Simulation summary

We ran HSE06 on an interstitial O defect in the near-interface region of a SiO2/4H-SiC(1-100) stack (0.1 Å inward from interface 2 in amorphous SiO2, bonded to 1 C + 2 Si at q = +2 and to 2 Si at q = -2) (remark: one site in one model; this method missed its lab check) and found that its Fermi contact term of the C-13 hyperfine interaction on the highest-spin-density atom, charge state +1 is 132.9 MHz.